Simulation summary

When Be₄N₄Zr [C2/c] is calculated with DFT-r2SCAN, the mean atomic volume is 8.6 Å^3/atom.

When Ni₂RhSb₃Y₃ [Imm2] is calculated with DFT-PBEsol, the mean atomic volume is 21.3 Å^3/atom.

When Fe₁₀Ga₄Te₃ [P6₃/m] is calculated with DFT-r2SCAN, the mean atomic volume is 15.6 Å^3/atom.

When In2GaTe3 [C2/m] is calculated with DFT-HSE06, the mean atomic volume is 37.3 Å^3/atom.

When Cl₂NPSi₂ [P3] is calculated with DFT-r2SCAN, the mean atomic volume is 25.5 Å^3/atom.

When CsTh6Zn2Al7Si7As2 [P-6m2] (no spin) is calculated with DFT-r2SCAN, the mean atomic volume is 22.5 Å^3/atom.

We ran DFT-HSE06 on Sn7Ge3O20 [Cmmm] and found that its mean atomic volume is 11.2 Å^3/atom.

When La3ThO6I [Cmcm] is calculated with DFT-r2SCAN, the mean atomic volume is 21.1 Å^3/atom.

When Ge₂₃Hf₆Nb₄₃ [Pm] is calculated with DFT-r2SCAN, the mean atomic volume is 17.5 Å^3/atom.

When OsBe5 [F-43m] is calculated with DFT-r2SCAN, the mean atomic volume is 8.8 Å^3/atom.

When TlCaVO5 [C2/c] is calculated with DFT-r2SCAN, the mean atomic volume is 13.9 Å^3/atom.

When Mg2ScO2(BO3) [Pbam] is calculated with DFT-r2SCAN, the mean atomic volume is 10.0 Å^3/atom.

We ran DFT-r2SCAN on CoMnSn [P4/nmm] and found that its mean atomic volume is 16.6 Å^3/atom.

When Ba9PbBi16O34 [P1] is calculated with DFT-r2SCAN, the mean atomic volume is 19.2 Å^3/atom.

We ran DFT-r2SCAN on H₃NiYb [Pm3̄m] and found that its mean atomic volume is 8.5 Å^3/atom.

We ran DFT-r2SCAN on HfO₉PtSnSr₃ [P2₁/c] and found that its mean atomic volume is 13.1 Å^3/atom.